- tetragonal cesium lead bromide: HSE06 hybrid DFT computed least direct gap 2.38 eV
- CaZn2Ga2 (I4/mmm): r2SCAN meta-GGA density 5.48 g/cm³, cohesive energy 2.51 eV/atom, states at Fermi level 0.33 per eV per atom
- IrY2LuI3 (P21/m, #11): r2SCAN+rVV10 density 7.00 g/cm³, energy above competing phases 35 meV/atom, cohesive energy 4.89 eV/atom, states at Fermi level 0.34 per eV per atom
- LiGaH4 (P-43m): r2SCAN+rVV10 formation energy -0.10 eV per atom
- Pd3La (I4/mmm, #139): r2SCAN+rVV10 formation energy -0.70 eV per atom
- Be2LiF5 (P21, #4): r2SCAN+rVV10 formation energy -3.43 eV per atom
- La2GeMoO8 (I-4, #82): HSE06 hybrid DFT computed band gap 3.92 eV
- ThAl2CaO6 (P21/m, #11): r2SCAN meta-GGA net magnetic moment 0.00 μB per atom
- LaNiC2 (lanthanum nickel carbide) (Amm2, #38): r2SCAN+rVV10 density 6.68 g/cm³, energy above competing phases -42 meV/atom, cohesive energy 6.50 eV/atom, states at Fermi level 0.51 per eV per atom
- RbTlMg3Te4 (P2): HSE06 hybrid DFT computed band gap 2.41 eV
- CdBaSbH (P3m1, #156): r2SCAN with independent particles and r2SCAN's gap, at long wavelengths long-wave birefringence by independent particles 0.435, long-wave refractive index by independent particles 3.19
- AlLiH (P4/mmm, #123): r2SCAN+rVV10 volume 11.3 Å³ per atom
- MnBr3 (manganese tribromide) (R3, #146): r2SCAN+rVV10, averaged at 300 K mean hole mass 7.86 mₑ
- ZnKCs2H5 (I4/mcm, #140): r2SCAN+rVV10 volume 21.1 Å³ per atom
- BaI2·2H2O (C2/c, #15): HSE06 hybrid DFT computed band gap 4.82 eV
- Ga3AsS3 (Pc, #7): r2SCAN, averaged at 300 K mean hole mass 1.29 mₑ